{"formula": "low-density a-InGaZnO₄ (ρ = 5.53 g/cm³)", "case": "H atom (of a hydroxyl; nearest O at 0.986 and 1.85 Å; its O has Zn at 2.12 Å (which has 4 O), In at 2.17 Å (5 O), In at 2.21 Å (6 O)) at interstitial H (charge +1; as a hydroxyl; nearest metals In at 2.5 Å, Zn at 2.6 Å, In at 2.6 Å, Zn at 2.7 Å and Ga at 2.9 Å)", "xc": "HSE06 on r2SCAN geometries", "remark": "such values missed their lab check, which had only other elements; a learned potential made the glass; includes a lasting rearrangement of the glass", "²H QCC (C_Q) [MHz]": 0.231, "EFG asymmetry parameter η": 0.04}
{"formula": "a-InGaZnO (In:Ga:Zn = 1:3:2)", "case": "H atom (of a hydroxyl; nearest O at 0.993 and 1.66 Å; its O has Ga at 1.91 Å (which has 4 O), Ga at 1.95 Å (4 O)) at interstitial H (charge +1; as a hydroxyl; nearest metals Ga at 2.4 Å, Ga at 2.5 Å, Ga at 2.5 Å, Ga at 2.7 Å and In at 3.2 Å)", "xc": "r2SCAN", "remark": "such values missed their lab check, which had only other elements; a learned potential made the glass", "²H QCC (C_Q) [MHz]": 0.207, "EFG asymmetry parameter η": 0.11}